First-principles data

compound	system	theory	remark	mean in-plane Young's modulus of the sheet [N/m]
MoTe2	sheet	PET-OMat-S (machine-learned potential)	-	73.31
BiSbTe3	free-standing 2D crystal	BLYP	-	49.49
GeSb2SeTe3	sheet	r²SCAN+rVV10	-	86.83
Cs2Se	sheet	DFT-PBE	-	8.19
C	free-standing 2D crystal	DFT-PBE	-	343.9
SnS	free-standing 2D crystal	rev-vdW-DF2	-	28.62
AlBAs2	sheet	DFT-PBE	-	71.60
PtSe2	sheet	revPBE	-	60.35
GeNBr	sheet	DFT-PBE	-	147.6
TiSe2	free-standing 2D crystal	CHGNet 0.3.0 (machine-learned potential)	-	15.37
ScAsSe2Te	sheet	DFT-PBE	doubtful: differences from other cells or methods may come from unequal k-meshes, smearings or other settings	73.03
GaS	free-standing 2D crystal	PET-OMAD-S (machine-learned potential)	-	79.32
InGaTe2	sheet	DFT-PBE	-	44.54
ordered Zr0.5Hf0.5PCl	free-standing 2D crystal	CHGNet 0.3.0 (machine-learned potential)	-	37.02
PbSnO2	sheet	DFT-PBEsol	-	26.14
Sb2OSe2	free-standing 2D crystal	DFT (r2SCAN)	doubtful: the k-mesh, or the interpolation on it, may be too coarse	108.7
ordered AlTe0.5Se0.5	free-standing 2D crystal	PET-OMat-S (machine-learned potential)	-	48.95
Zn2PBr	free-standing 2D crystal	DFT-PBEsol	-	54.14
MoSSe	free-standing 2D crystal	DFT (r2SCAN)	-	120.7
BiScSe2Te	free-standing 2D crystal	DFT-PBE	-	62.36
Sb	free-standing 2D crystal	DFT (LDA)	-	35.91
P	sheet	DFT-PBEsol	-	54.90
SnSrF2I2	free-standing 2D crystal	PET-MAD-S 1.6 (machine-learned potential)	-	47.62
WSe2	free-standing 2D crystal	DFT (LDA)	-	130.2